DFT results

When V_O+H near the SiO₂/4H-SiC polar-face interfaces (3.1 Å from interface 1 on the amorphous SiO₂ side, Si-face (0001) 4H-SiC/SiO₂ interface) is calculated with HSE06 hybrid DFT (remark: one site in one model; its rebonding leaves an atom further out short of a bond; not checked against measurements), the binding energy relative to an isolated H atom with the Fermi level at the conduction band minimum of 4H-SiC (positive = bound) is 1.73 eV.
We ran HISS on a Si dangling bond (backed by two N and one O) with added H near the interface of Si2N2O on Si(001) (3.4 Å into the amorphous Si2N2O from interface 2) (remark: one site in one model; a lower structure may be missing; a form with H as a separate proton is probably lower; not checked against measurements) and found that its detachment energy of hydrogen as a free atom, with the charge state staying at 0 is 3.80 eV and its energy required to remove H as a free atom with E_F at the top of the Si valence band is 1.81 eV.
When near-interfacial V_O defect with one H atom added, a-ZrO₂ on a-Al₂O₃ (within non-crystalline Al₂O₃, 1.9 Å from interface no. 1) is calculated with HSE06 hybrid DFT (remark: one site in one model; a lower structure may be missing; the passivant doesn't stay bonded at the defect; includes a wider rearrangement of the stack; not checked against measurements), the dissociation energy for release of a free H atom, E_F = E_VBM of a-ZrO₂ is 5.27 eV and the binding energy E_b referenced to an isolated H atom, positive for a bound state, for the Fermi level at the middle of the amorphous ZrO₂ band gap is 2.74 eV.
We ran r2SCAN meta-GGA on Si-site N complexed with H in the vicinity of the Si(001)–HfO₂ interface (at a depth of 2.1 Å in Si, measured from interface 1 between its upper (001) face and HfO₂) (remark: one site in one model; its depth differs with its charge; includes a wider rearrangement of the stack; not checked against measurements) and found that its energy required to remove H as a free atom with E_F at the top of the Si valence band is 3.02 eV.
We ran r2SCAN meta-GGA on near-interfacial V_O defect with one H atom added, a-HfO₂ on a-Al₂O₃ (within non-crystalline Al₂O₃, 0.9 Å from interface no. 1) (remark: one site in one model; includes a wider rearrangement of the stack; not checked against measurements) and found that its detachment energy of hydrogen as a free atom when the Fermi level lies at the conduction band edge of amorphous HfO₂ is 3.18 eV.
We ran HSE06 hybrid DFT on N replacing O, plus added H, near the interface of an amorphous HfO₂ layer on amorphous InGa₃Zn₂O₈ (within non-crystalline InGa₃Zn₂O₈, 0.6 Å from interface no. 1) (remark: one site in one model; includes a wider rearrangement of the stack; the passivant doesn't stay bonded at the defect; not checked against measurements) and found that its detachment energy of hydrogen as a free atom, with the charge state staying at +4 is 3.90 eV, its detachment energy of hydrogen as a free atom, with the charge state staying at +3 is 3.08 eV, its detachment energy of hydrogen as a free atom, with the charge state staying at +2 is 3.00 eV and its detachment energy of hydrogen as a free atom, with the charge state staying at +1 is 2.81 eV.
We ran HSE06 hybrid DFT on C replacing O, plus added H, near the interface of an amorphous Al₂O₃ layer on amorphous InGaZnO₄ (within non-crystalline InGaZnO₄, 0.1 Å from interface no. 2) (remark: one site in one model; includes a wider rearrangement of the stack; an unsure charge correction; its depth differs with its charge; the defect moves or rebonds away from this site; not checked against measurements) and found that its detachment energy of hydrogen as a free atom, with the charge state staying at +3 is 3.76 eV and its detachment energy of hydrogen as a free atom when the Fermi level lies at the conduction band edge of amorphous InGaZnO₄ is 2.89 eV.
When a complex of added H and an N dangling bond (two Si nearest neighbors) in the vicinity of the Si₃N₄/Si(001) interface (within non-crystalline Si₃N₄, 0.1 Å from interface no. 2) is calculated with HISS (remark: one site in one model; a lower structure may be missing; not checked against measurements), the detachment energy of hydrogen as a free atom, with the charge state staying at 0 is 5.01 eV, the energy required to remove H as a free atom with E_F at the top of the Si valence band is 5.01 eV, the hydrogen binding energy referenced to the free atom for a Fermi level in the middle of the silicon band gap (positive when bound) is 4.42 eV and the binding energy referenced to a single H atom in vacuum (n-type limit with E_F at the Si CBM, positive for exothermic binding) is 3.72 eV.